Calculated properties

Formula; Space group; System; Method; Remark; Result
Pca21-phase HfO2 doped with 12.5% Al and 6.25% Ge (cation-site basis) and containing 3.12% compensating O vacancies (O-site basis); -; fully relaxed, single Hf26Al4Ge2O62 SQS; r2SCAN meta-GGA; "not checked against measurements; the polar phase is strongly distorted; uncertain, as one strain is very soft"; "polycrystalline bulk modulus in the Hill approximation 176 GPa; isotropic aggregate shear modulus, (GV + GR)/2 71 GPa"
surface reaction NH* + O* → OH* + N* on the Al/Ni-terminated NiAl(110) surface; -; -; optB88-vdW//rev-vdW-DF2; not checked against measurements; ΔrE for separately adsorbed species 0.89 eV
the intermediate in the aqueous cleavage of the Si-O bond of Si(OSiH3)2(OH)-OSiH3 (a cluster model of SiO2) by H3PO4; -; "3 further explicit waters, etchant at 1 mol/L, associative path; at this point: adduct"; ωB97M-V/SMD//B3LYP-D4; -; "Wiberg bond index of the Si–O bond to the leaving group 0.33; intrinsic atomic orbital partial charge on the central silicon atom 1.88 e; IAO partial charge of the leaving oxygen atom -0.84 e"
gaseous PdCl⁺; -; triplet, cation of: palladium monochloride; PBE0-D3(BJ)//ωB97X-D3(BJ); the singlet is spin-contaminated, so the true gap is probably about twice this; singlet–triplet electronic energy gap (ES − ET) 0.17 eV
ZnInGaO4; R3m; Ta on Zn's site, ordered model, charge +3, no free-carrier scattering, 1e20 defects/cm³, averaged over directions; PBEsol (partly with r2SCAN force constants) + T-matrix and Boltzmann transport; "the same calculation in r2SCAN missed its lab check on dopants that give free carriers; the defect's scattering is probably a little low; the real, disordered material conducts heat much less well"; lattice thermal conductivity κL at 300 K including only the force-constant perturbation of the defect 17.4 W/(m K)
gaseous C4H7 (SMILES [CH]1CCC1); -; -; ωB97M-V//ωB97X-D3(BJ); not checked against measurements; adiabatic ionisation potential (AIP) 6.85 eV
Li2AuIn; F-43m; -; DFT (PBEsol); not checked against measurements; "Fermi surface area (both spin channels included) 31.6 Å⁻²; ⟨vF⟩ 11.1 ×10⁵ m/s; electronic density of states at the Fermi energy, N(EF) 0.304 states/(eV atom)"
gas-phase dissociative ionization e⁻ + Ru(MeCp)(dmpd) → Ru(dmpd)⁺ + MeCp + 2 e⁻; -; dmpd: 2,4-dimethylpentadienyl; PBE0-D3(BJ)//ωB97X-D3(BJ); not checked against measurements; minimum energy thermochemically required for the reaction at 0 K 10.77 eV
Br⁺ fragment ion production via e⁻ + CuClBr → CuCl + Br⁺ + 2e⁻ in the gas phase; -; -; CCSD(T)//ωB97X-D3(BJ); not checked against measurements; minimum energy thermochemically required for the reaction at 0 K 13.68 eV
the gas-phase reaction Zr(N(CH3)2)4 → Zr(CH3NCH2)(N(CH3)2)2 + HN(CH3)2; -; -; ωB97M-V//PBE0-D3(BJ); not checked against measurements; ΔHr(T = 298 K) 227.6 kJ/mol
amorphous In-Ga oxide (In:Ga = 1:1); -; "O atom (neighbours Ga at 1.80 Å (which has 4 O), Ga at 2.08 Å (5 O), In at 2.14 Å (4 O); 3.62 Å from the defect) at an O vacancy holding one H (charge 0; as H on metal; the missing O was bonded to 2 In and 1 Ga; nearest metals Ga at 1.8 Å, In at 2.3 Å, In at 2.6 Å, In at 3.7 Å and In at 3.7 Å)"; HSE06 on r2SCAN geometries; "not checked against measurements; a learned potential made the glass; it may ionize in a larger cell; this form is never the stable one in HSE06"; "¹⁷O a_iso -99.0 MHz; principal ¹⁷O HFCC (smallest in magnitude) -84.0 MHz; intermediate-magnitude principal value of the ¹⁷O hyperfine tensor -84.0 MHz; largest-magnitude principal value of the ¹⁷O hyperfine tensor -128 MHz"
α-Si3N4; -; point defect K(i); DD-RSH-CAM; -; minimum K–N interatomic distance in charge state +1 2.45 Å